Simulation summary

Crystal; Space group; Case; Method; Result; measured
YBi3O6; R-3, no. 148; -; HSE06 hybrid DFT; theoretical smallest direct band-gap energy E_g,dir 3.62 eV; -
Hf4VN4; I4/m, no. 87; (0 0 1) surface; r2SCAN meta-GGA; E_vac − E_F 2.80 eV; -
ScTaN2; P63/mmc; (10-10) surface; r2SCAN meta-GGA; E_ad of H using r²SCAN -1.05 eV; -
Cu2HgSiSe3S; Pmn21; -; r2SCAN+rVV10; bulk modulus 72 GPa; -
MgPdAl; P63/mmc; -; r2SCAN meta-GGA; average volume per atom 16.1 Å³/atom; -
Mg3Si4O10(O2); Cc, no. 9; (0 0 1) surface; band alignment in G0W0 (on r2SCAN's bands); "G₀W₀ ionization energy (IE) of the lowest-energy facet 10.11 eV; E_vac − E_CBM (G0W0, most stable face) 2.37 eV"; -
Mg2GeO4; Pnma; -; HSE06 hybrid DFT; theoretical VBM–CBM gap 5.50 eV; Mg2GeO4 (spinel, Fd-3m): optical gap = 5.1 eV (film, spectroscopic ellipsometry)
Sr2TaN3; C2/c, no. 15; neutral V_N; r2SCAN meta-GGA; change in net spin moment caused by a single vacancy 1 μB; -
titanium monoarsenide; P6_3/mmc, no. 194; -; r2SCAN+rVV10; E_f -1.09 eV per atom; -
ZrMn6GaSn5; P-6m2, no. 187; -; r2SCAN meta-GGA; "largest atomic magnetic moment 3.52 μB; magnetization 0.00 T; absolute spin polarisation at the Fermi level 0.00 %; lowest energy among non-FM spin configurations, referenced to FM -11 meV per magnetic atom"; -
Pt3B; P6/mmm, no. 191; (11-20) surface; r2SCAN meta-GGA; surface formation energy 1.15 J/m²; -
bismuth diselenide; C2/m, no. 12; orbitals: Bi Se; r2SCAN+D3; "relative Bi-p weight at the conduction band edge of the isolated layer 67 %; Se s contribution to the monolayer conduction band minimum 6 %; relative Se-p weight at the conduction band edge of the isolated layer 22 %"; -
Sr7HgTi12O32; Cm, no. 8; -; HSE06 hybrid DFT; average volume per atom 13.1 Å³/atom; -
Sc5Ge4; Cmce; (100) surface; r2SCAN meta-GGA; E_vac − E_F 4.90 eV; -
CrVO4-type vanadium(III) orthophosphate; Cmcm, no. 63; -; r2SCAN+U; net magnetization 0.00 μB per atom; -
Ag8MnAl7Te16; I-4; -; HSEsol; E_f -0.44 eV per atom; -